Calculated properties

According to r2SCAN shifted to the HSE06 gap, cubic Ba2LaAsO6 (Fm-3m) has a refractive index in the long-wavelength limit of 1.97, an ε∞ of 3.90, a RI at 589 nm of 2.01, an Abbe number of 45, a direct optical absorption onset E_onset at 1 μm⁻¹ of 6.26 eV and a calculated offset of the absorption onset above the band gap of 0.61 eV.
According to r2SCAN, tetragonal La2Au3InGa4 (P-4m2) has a Ga 4p electron count per atom (filled states) of 2.3 and a centroid of the occupied Ga 4p PDOS (EF = 0) of -3.04 eV.
According to r2SCAN+rVV10, tetragonal RaSr3Cl8 (I4/mmm) has a mean Bader effective charge QB of Ra of 1.65 e, a mean Bader effective charge QB of Sr of 1.66 e and a mean Bader effective charge QB of Cl of -0.83 e.
At the r2SCAN shifted to the HSE06 gap+SOC level, KTl3Br4 (Cmmm) shows a refractive index in the long-wavelength limit of 2.09, an ε∞ of 4.38, a RI at 589 nm of 2.22, a zero-frequency electronic birefringence Δn(0) of 0.006, a refractive-index anisotropy at 589 nm of 0.007 and a direct optical absorption onset E_onset at 1 μm⁻¹ of 2.65 eV.